{"formula": "PdCu14Al", "sg": "Amm2", "xc": "r2SCAN", "mean Bader charge (Pd) [e]": -0.88, "mean Bader charge (Cu) [e]": -0.06, "mean Bader charge (Al) [e]": 1.71}
{"formula": "Pd6GeSb2", "sg": "P-62m", "xc": "r2SCAN", "interband ε2 (3 eV)": 11, "interband ε2 (5 eV)": 6.7}
{"formula": "Ti3Fe3N", "sg": "Fd-3m", "xc": "r2SCAN", "nearest neighbours (Ti–N) [Å]": 2.10, "nearest neighbours (Fe–Fe) [Å]": 2.40}
{"formula": "LiAsSe2", "sg": "P1", "xc": "r2SCAN", "electron mass (at 4° from b) [m_e]": 0.17, "electron mass (along a) [m_e]": 0.30, "electron mass (at 4° from the normal to the ab plane) [m_e]": 2.7}
{"formula": "Ni3GaB", "sg": "P63/mmc", "xc": "r2SCAN", "plasma frequency [eV]": 4.10, "rms Fermi velocity [×10⁵ m/s]": 3.63, "resistivity times mean free path [×10⁻¹⁶ Ω m²]": 11.5, "lowest plasma frequency [eV]": 3.98, "highest plasma frequency [eV]": 4.34, "resistivity times mean free path along best axis [×10⁻¹⁶ Ω m²]": 10.6}
{"formula": "Li2PtTeO6", "sg": "Pnn2", "xc": "r2SCAN", "energy above hull [meV/atom]": 0.0, "cohesive energy [eV/atom]": 4.20, "density [g/cm³]": 6.88, "formation energy with spin-orbit coupling [eV/atom]": -1.391}
{"formula": "C12H24N2O2", "sg": "P21/c", "xc": "r2SCAN+rVV10", "electrons per atom (filled shells, N 2p)": 3.8, "band centre from the valence band top (filled shells, N 2p) [eV]": -4.05}
{"formula": "SbOCl", "sg": "P21/c", "xc": "r2SCAN", "electron effective mass [m_e]": 1.40}
{"formula": "MgNbCo2", "sg": "P4/mmm", "xc": "r2SCAN", "plasma frequency [eV]": 3.30, "rms Fermi velocity [×10⁵ m/s]": 3.79, "resistivity times mean free path [×10⁻¹⁶ Ω m²]": 18.2, "lowest plasma frequency [eV]": 1.94, "highest plasma frequency [eV]": 3.80, "resistivity times mean free path along best axis [×10⁻¹⁶ Ω m²]": 13.7}
{"formula": "rhombohedral BiI3", "sg": "R-3", "xc": "r2SCAN+rVV10 shifted to the HSE06 gap", "refractive index at 589 nm (across c)": 2.97, "refractive index at 589 nm (along c)": 2.88, "expt.": "refractive index 2.48 (single crystal, in the basal plane), refractive index 2.26 (single crystal, along c)"}
{"formula": "SrPd2P", "sg": "Pnma", "xc": "r2SCAN", "electrons per atom (filled shells, Pd 4d)": 9.4, "band centre from the Fermi level (filled shells, Pd 4d) [eV]": -3.13, "electrons per atom (filled shells, P 3p)": 4.0, "band centre from the Fermi level (filled shells, P 3p) [eV]": -3.83}
{"formula": "RhPTe", "sg": "P213", "xc": "r2SCAN", "formation energy [eV/atom]": -0.6}